Computed values

Fe7(BP4O16)(PO4)4 (#1), (010) surface by r2SCAN+U (remark: may be polar) -> surface energy 0.76 J/m2
Hg27OS26 (#216), (100) surface by r2SCAN meta-GGA -> surface energy 0.37 J/m2
EuPd2Al3 (P6/mmm), (21-30) surface by r2SCAN meta-GGA -> surface energy 1.33 J/m2
CsNd2Ag3Te5 (#63), (041) surface by r2SCAN+rVV10 (remark: perhaps lowered by a distortion) -> surface energy 0.46 J/m2
defect chalcopyrite ZnGa2Te4 (I-4), (102) surface by r2SCAN+rVV10 -> surface energy 0.53 J/m2
AgInMo2O8 (#13), (010) surface by r2SCAN meta-GGA -> surface energy 0.40 J/m2
Dy2MgSi2 (#127), (210) surface by r2SCAN meta-GGA -> surface energy 1.50 J/m2
Cu2CdSnTe2Se2 (#42), (012) surface by r2SCAN+rVV10 -> surface energy 0.50 J/m2
LiTlHPO3 (C2), (100) surface by r2SCAN+rVV10 -> surface energy 0.15 J/m2
PdBi (#194), (10-11) surface by r2SCAN meta-GGA -> surface energy 0.77 J/m2
Sr8Al11SbO24Se2 (#81), (120) surface by r2SCAN meta-GGA -> surface energy 1.06 J/m2
Sc2GaP (#63), (010) surface by r2SCAN meta-GGA -> surface energy 1.00 J/m2
LaAgSi2 (#63), (150) surface by r2SCAN meta-GGA -> surface energy 1.04 J/m2
WAl (#227), (110) surface by r2SCAN meta-GGA -> surface energy 2.33 J/m2
Li2BaSrH6 (P4/mmm), (110) surface by r2SCAN meta-GGA -> surface energy 0.62 J/m2
Ta2N (P42/mnm), (111) surface by r2SCAN meta-GGA -> surface energy 2.16 J/m2